First-principles data

[DFT-r2SCAN] rhombohedral Mg₄ZnS₅ (space group R3m), temperature: 300, grain: 20: maximum directional lattice thermal conductivity at room temperature from the Boltzmann transport equation with r2SCAN = 19.51 W/m-K, isotopically pure average lattice thermal conductivity at room temperature (r2SCAN, BTE) = 17.04 W/m-K, Γ_4ph/Γ_total of heat-carrying phonons at room temperature (r2SCAN, BTE) = 9.9 %, phonon mean free path at which the normalized cumulative κ_L reaches 0.5 (BTE with r2SCAN, T = 300 K) = 56.1 nm, a-axis lattice thermal conductivity at room temperature (r2SCAN, phonon BTE) = 19.51 W/m-K, b-axis lattice thermal conductivity at room temperature from the Boltzmann transport equation with r2SCAN = 19.51 W/m-K
[DFT-r2SCAN] rhombohedral Sn₄As₃ (space group R3̄m): width of the energy window where the principal components of Re ε differ in sign = 0.00 eV, C* (CIE L*C*h) = 1, CIELAB lightness = 90, a* (+ red, − green) = -1, CIELAB b* = -1, plasma energy (minimum over polarisation directions) = 3.77 eV
[DFT-r2SCAN] V2Mo3H (space group I-4m2): electrical resistivity at 300 K = 10.8 μΩ cm
[Boltzmann equation in r2SCAN] NiAs-type VTe (space group P6₃/mmc), temperature: 300: average phonon broadening relative to mode frequency at room temperature from the BTE with the r2SCAN functional = 0.68 %, coherence fraction κ_C/(κ_P + κ_C) at room temperature from r2SCAN BTE calculations = 0.71 %